DFT results

crystal; space group; case; method; remark; magnetic moment (q = +1) [μB]
monoclinic HfO2; P21/c; Ba on Hf's site next to Zr on Hf's site; DFT-HSE06; "the host may rearrange around Ba_Hf–Zr_Hf(+1); a lower state of Ba_Hf–Zr_Hf(+1) may be missing"; 1